bare monoclinic ZrO2(-111), ordered monolayer of the carboxylic acid C12H24O3 (R-COOH → RCOO* + H*, R = 11-hydroxyundecyl, H* on a surface anion), 4.51 molecules per nm², 2 per cell / rev-vdW-DF2 (remark: this kind of calculation missed its lab check; such tilts were far too large) / average angle between the molecular tails and the surface normal: 42.5 °
clean RuAl(110) surface, ordered monolayer of the amine C6H7N (R-NH2 → RNH2*, R = phenyl), areal density 3.19 nm⁻², 2-molecule supercell / rev-vdW-DF2 (remark: this kind of calculation missed its lab check; r2SCAN+rVV10's magnetism here may be an artefact; such tilts were far too large; a ring has leant over, and binds through its carbons) / average angle between the molecular tails and the surface normal: 66 °
clean GaN(10-10) surface, ordered monolayer of the carboxylic acid C12H25NO2 (R-COOH → RCOO* + H*, R = 11-aminoundecyl, H* on a surface anion), areal density 4.06 nm⁻², 2-molecule supercell / rev-vdW-DF2 (remark: this kind of calculation missed its lab check; such tilts were far too large) / average angle between the molecular tails and the surface normal: 45.5 °
bare CoSi2(111), ending in a Si-Co-Si trilayer, ordered monolayer of the phosphonic acid C4H11O3P (R-PO(OH)2 → RPO3H* + ½ H2, R = butyl), 4.1 molecules per nm², 2 per cell / rev-vdW-DF2 (remark: this kind of calculation missed its lab check; such tilts were far too large; a packing that reacted further is lower, so the layer may not last) / average angle between the molecular tails and the surface normal: 34 °
clean anatase TiO2(101) surface, ordered monolayer of the phosphonic acid C7H9O3P (R-PO(OH)2 → RPO3H* + H*, R = benzyl, H* on a surface anion), areal density 3.45 nm⁻², 2-molecule supercell / rev-vdW-DF2 (remark: this kind of calculation missed its lab check; such tilts were far too large) / average angle between the molecular tails and the surface normal: 32 °
clean Ta(110), ordered monolayer of the phosphonic acid C6H6F9O3P (R-PO(OH)2 → RPO3H* + ½ H2, R = 1H,1H,2H,2H-perfluorohexyl), areal density 3.72 nm⁻², 2-molecule supercell / rev-vdW-DF2 (remark: this kind of calculation missed its lab check; such tilts were far too large) / average angle between the molecular tails and the surface normal: 28.5 °
clean wurtzite ZnO(10-10) slab, ordered monolayer of the thiol C11H25NS (R-SH → RS* + H*, R = 11-aminoundecyl, H* on a surface anion), areal density 3.98 nm⁻², 2-molecule supercell / rev-vdW-DF2 (remark: this kind of calculation missed its lab check; such tilts were far too large) / average angle between the molecular tails and the surface normal: 46 °
clean Ir(111), ordered monolayer of the thiol C10H5F17S (R-SH → RS* + ½ H2, R = 1H,1H,2H,2H-perfluorodecyl), areal density 3.14 nm⁻², 2-molecule supercell / rev-vdW-DF2 (remark: this kind of calculation missed its lab check; such tilts were far too large) / average angle between the molecular tails and the surface normal: 36.5 °
bare RuO2(110), ordered monolayer of the carboxylic acid C7H6O2 (R-COOH → RCOO* + H*, R = phenyl, H* on a surface anion), 5.1 molecules per nm², 2 per cell / rev-vdW-DF2 (remark: this kind of calculation missed its lab check; r2SCAN+rVV10's magnetism here may be an artefact; such tilts were far too large; not every molecule is bonded to the surface; protons moved, so the layer isn't quite the equation's product; without spin, though the layer may be magnetic) / average angle between the molecular tails and the surface normal: 1.5 °